ordered Ta0.5Nb0.5S2 (P2/m, no. 10)
functional: r2SCAN+D3(BJ)
density: 5.738 g/cm³
mean distance to the nearest neighbour: 2.463 Å
mean distance from Ta to its 6 nearest neighbours: 2.461 Å
mean distance from Nb to its 6 nearest neighbours: 2.477 Å

Y3InP2N2 (P4/mmm)
functional: r²SCAN
density: 5.233 g/cm³
mean distance to the nearest neighbour: 2.624 Å
lattice constant a: 5.248 Å
lattice constant c: 5.433 Å
mean distance from N to its 6 nearest neighbours: 2.655 Å
mean distance from P to its 6 nearest neighbours: 2.655 Å

KNaSb2O6 (R3, no. 146)
functional: PBEsol
density: 4.581 g/cm³
mean distance to the nearest neighbour: 2.094 Å
lattice constant a: 5.387 Å
lattice constant c: 17.38 Å
mean distance from Na to its 6 nearest neighbours: 2.602 Å
mean distance from K to its 6 nearest neighbours: 2.648 Å

Y3NbO7 (Cmcm)
functional: r²SCAN
density: 5.455 g/cm³
mean distance to the nearest neighbour: 2.086 Å
lattice constant a: 10.54 Å
lattice constant b: 7.298 Å
lattice constant c: 7.464 Å
mean distance from Y to its 7 nearest neighbours: 2.384 Å

LuAlO3 (R3c, no. 161)
functional: PBE
density: 7.987 g/cm³
mean distance to the nearest neighbour: 1.957 Å
lattice constant a: 5.267 Å
lattice constant c: 12.98 Å
mean distance from Lu to its 6 nearest neighbours: 2.303 Å
lab value: LuAlO3 (perovskite, Pnma): density = 8.34 g/cm³ (single crystal)

DyNbO4 (P2/c, no. 13)
functional: PBEsol
density: 7.316 g/cm³
mean distance to the nearest neighbour: 1.969 Å
lattice constant a: 5.100 Å
lattice constant b: 5.404 Å
lattice constant c: 5.293 Å
β of the conventional cell: 96.30 °

SnSi2HfO8 (Pmmm, no. 47)
functional: PBEsol
density: 6.593 g/cm³
mean distance to the nearest neighbour: 1.850 Å
lattice constant a: 2.956 Å
lattice constant b: 6.324 Å
lattice constant c: 6.485 Å
mean distance from Sn to its 6 nearest neighbours: 2.044 Å

CdBiS2I (C2/m, no. 12)
functional: r²SCAN
density: 6.181 g/cm³
mean distance to the nearest neighbour: 2.682 Å
lattice constant a: 13.44 Å
lattice constant b: 4.112 Å
lattice constant c: 9.977 Å
β of the conventional cell: 92.84 °

NaLi2N3C3O3 (Cm, no. 8)
functional: PBE
density: 1.792 g/cm³
mean distance to the nearest neighbour: 1.458 Å
lattice constant a: 6.041 Å
lattice constant b: 10.23 Å
lattice constant c: 5.127 Å
β of the conventional cell: 107.7 °

Li4Hf2MoWO12 (C2, no. 5)
functional: PBE
density: 5.648 g/cm³
mean distance to the nearest neighbour: 1.971 Å
lattice constant a: 10.54 Å
lattice constant b: 9.796 Å
lattice constant c: 5.110 Å
β of the conventional cell: 107.2 °

ZnCd2F2Br4 (I4/mmm)
functional: PBEsol
density: 4.074 g/cm³
mean distance to the nearest neighbour: 2.325 Å
lattice constant a: 7.870 Å
lattice constant c: 8.526 Å
mean distance from Cd to its 2 nearest neighbours: 2.131 Å
mean distance from Zn to its 2 nearest neighbours: 2.479 Å

SnPbSi6C4Ge4 (Pm, no. 6)
functional: PBE
density: 5.011 g/cm³
mean distance to the nearest neighbour: 2.080 Å
lattice constant a: 6.393 Å
lattice constant b: 3.398 Å
lattice constant c: 12.92 Å
β of the conventional cell: 100.4 °

SeO3 (C2/m, no. 12)
functional: PBE+D3(BJ)
density: 4.345 g/cm³
mean distance to the nearest neighbour: 1.841 Å
lattice constant a: 4.814 Å
lattice constant b: 8.334 Å
lattice constant c: 5.086 Å
β of the conventional cell: 107.9 °
lab value: SeO3 (tetragonal, P-421c): density = 3.44 g/cm³ (298 K)

Mg2CdZn3Se6 (P31m, no. 157)
functional: LDA
density: 4.861 g/cm³
mean distance to the nearest neighbour: 2.449 Å
lattice constant a: 6.999 Å
lattice constant c: 6.691 Å
mean distance from Mg to its 4 nearest neighbours: 2.511 Å
mean distance from Cd to its 4 nearest neighbours: 2.577 Å

Si5C3 (P3m1)
functional: PBE
density: 2.960 g/cm³
mean distance to the nearest neighbour: 1.909 Å
lattice constant a: 3.207 Å
lattice constant c: 11.12 Å
mean distance from C to its 4 nearest neighbours: 1.935 Å
mean distance from Si to its 4 nearest neighbours: 2.067 Å

SrSn3 (Pm-3m, no. 221)
functional: PBE
density: 6.341 g/cm³
mean distance to the nearest neighbour: 3.451 Å
lattice constant a: 4.880 Å
mean distance from Sn to its 12 nearest neighbours: 3.451 Å

Hf3AlC (Cmcm, no. 63)
functional: r²SCAN
density: 11.08 g/cm³
mean distance to the nearest neighbour: 2.391 Å
lattice constant a: 3.343 Å
lattice constant b: 11.46 Å
lattice constant c: 8.989 Å
mean distance from C to its 6 nearest neighbours: 2.272 Å

ordered PbTe0.5S0.5 (P4/mmm, no. 123)
functional: PBE
density: 7.528 g/cm³
mean distance to the nearest neighbour: 3.163 Å
mean distance from S to its 6 nearest neighbours: 3.163 Å
mean distance from Te to its 6 nearest neighbours: 3.163 Å

Ge3ZnO4 (Cmmm, no. 65)
functional: PBE
density: 5.718 g/cm³
mean distance to the nearest neighbour: 2.276 Å
lattice constant a: 6.610 Å
lattice constant b: 9.310 Å
lattice constant c: 3.278 Å
mean distance from Ge to its 6 nearest neighbours: 2.362 Å

ZnCdAs4 (F222)
functional: PBEsol
density: 5.844 g/cm³
mean distance to the nearest neighbour: 2.496 Å
mean distance from Cd to its 4 nearest neighbours: 2.698 Å
mean distance from Zn to its 4 nearest neighbours: 2.513 Å

Pd4TeSe3S4 (P1, no. 1)
functional: PBEsol
density: 6.125 g/cm³
mean distance to the nearest neighbour: 2.303 Å
lattice constant a: 5.642 Å
lattice constant b: 5.758 Å
lattice constant c: 7.667 Å
mean distance from Se to its 3 nearest neighbours: 2.383 Å

GaAl2InO6 (Cm, no. 8)
functional: PBE
density: 5.074 g/cm³
mean distance to the nearest neighbour: 1.891 Å
lattice constant a: 12.25 Å
lattice constant b: 3.055 Å
lattice constant c: 6.059 Å
β of the conventional cell: 105.1 °

tetragonal CsAuI3 perovskite
functional: PBEsol
density: 5.937 g/cm³
mean distance to the nearest neighbour: 2.959 Å
lattice constant a: 8.162 Å
lattice constant c: 11.93 Å
mean distance from I to its nearest neighbour: 2.678 Å
lab value: a = 8.284, c = 12.092 Å (tetragonal distorted perovskite, powder X-ray diffraction)

PbSi2N4 (R3m, no. 160)
functional: PBEsol
density: 7.034 g/cm³
mean distance to the nearest neighbour: 1.877 Å
lattice constant a: 5.791 Å
lattice constant c: 15.58 Å
mean distance from Pb to its 4 nearest neighbours: 2.169 Å

In2GaAlAs4 (Pm, no. 6)
functional: PBE
density: 4.893 g/cm³
mean distance to the nearest neighbour: 2.536 Å
lattice constant a: 6.940 Å
lattice constant b: 4.205 Å
lattice constant c: 7.281 Å
β of the conventional cell: 90.01 °

ordered Sn0.2Si0.7Ge0.1 (Cm, no. 8)
functional: r²SCAN
density: 3.662 g/cm³
mean distance to the nearest neighbour: 2.402 Å
lattice constant a: 13.34 Å
lattice constant b: 4.012 Å
lattice constant c: 9.842 Å
β of the conventional cell: 119.3 °

Ga10Sb7PAs2 (Pm, no. 6)
functional: PBEsol
density: 5.429 g/cm³
mean distance to the nearest neighbour: 2.527 Å
lattice constant a: 7.288 Å
lattice constant b: 4.233 Å
lattice constant c: 17.32 Å
β of the conventional cell: 97.89 °

Ti3Ni (Pm-3m, no. 221)
functional: PBE
density: 5.513 g/cm³
mean distance to the nearest neighbour: 2.783 Å
lattice constant a: 3.935 Å
mean distance from Ti to its 12 nearest neighbours: 2.783 Å
mean distance from Ni to its 12 nearest neighbours: 2.783 Å

CaMgCl4 (C2/m, no. 12)
functional: PBE+D3(BJ)
density: 2.296 g/cm³
mean distance to the nearest neighbour: 2.552 Å
mean distance from Mg to its 6 nearest neighbours: 2.541 Å
mean distance from Ca to its 6 nearest neighbours: 2.713 Å

GaBNSb (Pmn21)
functional: r²SCAN
density: 6.052 g/cm³
mean distance to the nearest neighbour: 1.852 Å
lattice constant a: 3.474 Å
lattice constant b: 5.966 Å
lattice constant c: 5.727 Å
mean distance from Sb to its 3 nearest neighbours: 2.266 Å

Cs2Li2BrCl3 (P-4m2, no. 115)
functional: PBE
density: 3.139 g/cm³
mean distance to the nearest neighbour: 2.721 Å
lattice constant a: 5.044 Å
lattice constant c: 9.689 Å
mean distance from Br to its nearest neighbour: 2.659 Å
mean distance from Cl to its nearest neighbour: 2.455 Å

GaAl3B2AsP5 (Cm, no. 8)
functional: PBE
density: 3.111 g/cm³
mean distance to the nearest neighbour: 2.162 Å
lattice constant a: 13.81 Å
lattice constant b: 3.652 Å
lattice constant c: 8.806 Å
β of the conventional cell: 105.0 °